- NbKOCl₄ [C2]: r2SCAN+rVV10 gap slope with pressure -64.5 meV/GPa, calculated gap slope with log volume 1.12 eV, calculated least direct gap slope with log volume 1.14 eV, hydrostatic bulk modulus 17.4 GPa
- Al₂₀Cr₂Gd [Fd3̄m]: r²SCAN formation energy -0.15 eV/atom
- ScHf2CuAu2Zn3 [Amm2]: r²SCAN states at Fermi level with spin-orbit coupling 0.57 per eV per atom
- Ga₂Pd₂Y [I4/mmm]: r²SCAN resistivity times mean free path along worst axis 12.6 ×10⁻¹⁶ Ω m²
- BiFeSe₃O₉ [P2₁2₁2₁]: r2SCAN+U shifted to the HSE06 gap refractive index at 589 nm (along a) 2.04, refractive index at 589 nm (along b) 2.09, refractive index at 589 nm (along c) 2.03
- SnCuPdNi [I4̄m2]: r²SCAN states at the Fermi level 0.42 per eV per atom
- C₅H₁₆Cl₂O₉P₂Zn [P1̄]: r2SCAN+rVV10 electrons per atom (filled shells, Zn 3d) 10, band centre from the valence band top (filled shells, Zn 3d) -3.25 eV, electrons per atom (filled shells, H 1s) 0.6, band centre from the valence band top (filled shells, H 1s) -4.67 eV, electrons per atom (filled shells, C 2p) 3.0, band centre from the valence band top (filled shells, C 2p) -4.02 eV
- Ga₄Pd₂IrBa [R3̄m]: r²SCAN plasma frequency 4.50 eV, rms Fermi velocity 5.70 ×10⁵ m/s, resistivity times mean free path 15.4 ×10⁻¹⁶ Ω m², lowest plasma frequency 2.41 eV, highest plasma frequency 5.25 eV, resistivity times mean free path along best axis 12.0 ×10⁻¹⁶ Ω m²
- Zn₃Cs₂GeP₄ [C222]: r2SCAN+rVV10 energy above hull 9 meV/atom, cohesive energy 2.92 eV/atom, density 4.60 g/cm³
- Tl₂TeI₆ [P2₁/c]: r2SCAN+rVV10 shifted to the HSE06 gap calculated onset above band gap 0.14 eV, onset of direct absorption at 10 per μm 2.40 eV, direct absorption at 589 nm 0.00 per μm, efficiency of an ideal solar cell 0.5 μm thick by direct absorption 17.3 %
- MnLiRb₂H₆ [P3̄m1]: r²SCAN hole mass (along c) 36 m_e
- Al₂PtPdBa [P4/nmm]: r²SCAN resistivity times mean free path along worst axis 36.3 ×10⁻¹⁶ Ω m²